First-principles data

According to vdW-DF-cx, a neutral Li interstitial defect ($\mathrm{Li_{i}}$) in GeSi$_{11}$ (space group No. 21) (Ge-rich environment, 24 atoms per supercell) (remark: doubtful: it includes the strain energy of another functional's geometry) has a formation enthalpy of 0.24 eV.